We ran r2SCAN+rVV10 on SbTeSe in No. 12 and found that its second-order elastic constant C46 is 7.4 GPa.
When BaRhIn in No. 12 is calculated with r2SCAN, the second-order elastic constant C44 is 20.2 GPa, the second-order elastic constant C55 is 14.1 GPa, the second-order elastic constant C66 is 28.7 GPa, the second-order elastic constant C15 is 3.6 GPa, the second-order elastic constant C25 is 6.6 GPa and the second-order elastic constant C35 is -10.1 GPa.
When NbSeI₃ in No. 15 is calculated with r2SCAN+rVV10, the second-order elastic constant C44 is 9.1 GPa, the second-order elastic constant C55 is 9.8 GPa, the second-order elastic constant C66 is 2.4 GPa, the second-order elastic constant C15 is -4.1 GPa, the second-order elastic constant C25 is -1.2 GPa and the second-order elastic constant C35 is -4.9 GPa.
When SrMgF₄ in No. 63 is calculated with r2SCAN, the second-order elastic constant C11 is 163 GPa, the second-order elastic constant C12 is 19.1 GPa, the second-order elastic constant C13 is 60.3 GPa, the second-order elastic constant C22 is 72.6 GPa, the second-order elastic constant C23 is 24.9 GPa and the second-order elastic constant C33 is 131 GPa.
When Mg2Ir2In in Immm is calculated with r2SCAN, the second-order elastic constant C44 is 21.3 GPa, the second-order elastic constant C55 is 52.6 GPa and the second-order elastic constant C66 is 50.2 GPa.
We ran r2SCAN+rVV10 on ZnInAlTe3Se in P1 and found that its second-order elastic constant C11 is 54.9 GPa, its second-order elastic constant C12 is 32.0 GPa, its second-order elastic constant C13 is 26.4 GPa, its second-order elastic constant C22 is 52.9 GPa, its second-order elastic constant C23 is 26.2 GPa and its second-order elastic constant C33 is 52.1 GPa.
We ran r2SCAN+U on BiMn3(BO3)4 in C2 and found that its second-order elastic constant C11 is 241 GPa, its second-order elastic constant C12 is 166 GPa, its second-order elastic constant C13 is 94.6 GPa, its second-order elastic constant C22 is 365 GPa, its second-order elastic constant C23 is 84.1 GPa and its second-order elastic constant C33 is 166 GPa.
We ran r2SCAN+rVV10 on CaZn₂(BO₃)₂ in No. 147 (remark: elastically unstable) and found that its second-order elastic constant C15 is -4.9 GPa.